Simulation summary

HSE06-D3//r2SCAN+rVV10 gives oxygen atom adsorbed on an amorphous HfO2 film surface with 6.7 × 10¹⁴ OH/cm² (coverage of 0.84 × 10¹⁴ cm⁻²) (remark: not checked against measurements; one small patch, and a learned potential made the glass; a bond of the surface opens) a binding energy to the surface (negative if bound) of -2.41 eV and an adsorption energy with respect to 1/2 O2(g) of 0.30 eV. rev-vdW-DF2//r2SCAN+rVV10 predicts that Ni(PF3)4 adsorbed on hydroxylated α-cristobalite SiO2(101) with 4.9 single Si–OH groups per nm² (associative (non-dissociative) adsorption at 0.61 nm⁻²) (remark: the same calculation in r2SCAN+rVV10 missed its lab check) has a binding energy to the surface (negative if bound) of -0.57 eV. ωB97M-V//r2SCAN+rVV10 gives MeSH adsorbed on Si(100)-(2×1), with one H on each dimer atom (coverage 0.85 per nm², intact) (remark: not checked against measurements) a binding energy to the surface (negative if bound) of -0.33 eV. ωB97M-V//r2SCAN+rVV10 gives AuMe3(PMe3) adsorbed on hydroxylated α-Al2O3(0001), with 15.3 bridging OH per nm² (associative (non-dissociative) adsorption at 0.73 nm⁻²) (remark: not checked against measurements) a binding energy to the surface (negative if bound) of -1.14 eV.